Calculated properties

Calculations on Cs3RbAs4H4 [P1] with SOGGA11-X (remark: doubtful: it includes the strain energy of another functional's geometry) yield an energy of mixing from CsAsH and RbAsH in the C2/m structure of 3.793 meV/atom.